First-principles data

Compound; System; Method; Remark; Energy referenced to the polar Pca21 film [meV per formula unit]
polar Pca2₁ orthorhombic Hf0.5Zr0.5O2; 0% biaxial strain relative to the polar phase's (011) plane, lowest-energy orientation for this phase, one Hf16Zr16O64 SQS cell; DFT-r2SCAN; not checked against measurements; 0.0
monoclinic polymorph of ZrO2 (space group P21/c); pinned to the (101) surface mesh of the polar phase at +1% biaxial strain, own lowest-energy film orientation; DFT-PBEsol; not checked against measurements; 67.2